| Compound | Symmetry | Theory | Remark | Result |
|---|---|---|---|---|
| tetragonal AgIn₅Te₈ | P4̄2m, #111 | r2SCAN + spin-orbit coupling | The undoped crystal's own electrons and holes change the coefficient by 10 μV/K or more up to 10¹⁸ per cm³ at 600 K and up to 10¹⁹ at 900 K, and the second set's often at heavier doping and lower temperature too. Those values, of which some even have their sign reversed, hang on the gap, and on giving electrons and holes the same relaxation time. r2SCAN usually makes a gap too narrow. HSE06 gives these bands a gap of 0.90 eV | undoped Seebeck coefficient at 300 K in the density-of-states scattering model -908 μV/K; undoped Seebeck coefficient at 600 K in the density-of-states scattering model -475 μV/K; undoped Seebeck coefficient at 900 K in the density-of-states scattering model -313 μV/K |
| antifluorite magnesium silicide | - | r2SCAN + spin-orbit coupling | The undoped crystal's own electrons and holes change the coefficient by 10 μV/K or more up to 10¹⁹ per cm³ at 600 K and up to 10¹⁹ at 900 K, and the second set's often at heavier doping and lower temperature too. Those values, of which some even have their sign reversed, hang on the gap, and on giving electrons and holes the same relaxation time. r2SCAN usually makes a gap too narrow. HSE06 gives these bands a gap of 0.55 eV | undoped Seebeck coefficient at 300 K in the density-of-states scattering model -569 μV/K; undoped Seebeck coefficient at 600 K in the density-of-states scattering model -283 μV/K; undoped Seebeck coefficient at 900 K in the density-of-states scattering model -182 μV/K |
| rhombohedral Cu₃VTe₃S | R3m, #160 | r2SCAN + spin-orbit coupling | The undoped crystal's own electrons and holes change the coefficient by 10 μV/K or more up to 10¹⁸ per cm³ at 600 K and up to 10¹⁹ at 900 K, and the second set's often at heavier doping and lower temperature too. Those values hang on the gap, and on giving electrons and holes the same relaxation time. r2SCAN usually makes a gap too narrow. HSE06 gives these bands a gap of 0.99 eV | undoped Seebeck coefficient at 300 K in the density-of-states scattering model 921 μV/K; undoped Seebeck coefficient at 600 K in the density-of-states scattering model 444 μV/K; undoped Seebeck coefficient at 900 K in the density-of-states scattering model 284 μV/K |
| tetragonal Tl₂HgSiSe₄ | I4̄2m, #121 | HSE06 + spin-orbit coupling | - | undoped Seebeck coefficient at 600 K in the density-of-states scattering model -544 μV/K; undoped Seebeck coefficient at 900 K in the density-of-states scattering model -408 μV/K |